| crystal | case | functional | remark | ¹⁷O C_Q [MHz] |
|---|---|---|---|---|
| InGaZnO₄ in the amorphous state | O atom (bonded to 2 In and 2 Ga at 1.91 to 2.24 Å), defect-free, melt-quenched sample 2 | HSE06 on r2SCAN geometries | such values missed their lab check; a learned potential made the glass | 2.06 |